Simulation summary

Q: What does r2SCAN+U give for calcium copper oxychloride in I4/mmm?
A: The average QTAIM atomic volume of Ca is 12.4 Å^3, the average QTAIM atomic volume of Cu is 9.0 Å^3, the average QTAIM atomic volume of O is 12.2 Å^3 and the average QTAIM atomic volume of Cl is 27.3 Å^3.

Task: estimate the r2SCAN+rVV10 result for C6H4Cl2CuN2S in P21/m.
Answer: H 1s electron count per atom (filled states) 0.7, barycentre of the filled part of the H 1s band referenced to the valence band edge Ev -5.72 eV, S 3p electron count per atom (filled states) 3.1, barycentre of the filled part of the S 3p band referenced to the valence band edge Ev -4.70 eV, Cl 3p electron count per atom (filled states) 5.6 and barycentre of the filled part of the Cl 3p band referenced to the valence band edge Ev -1.85 eV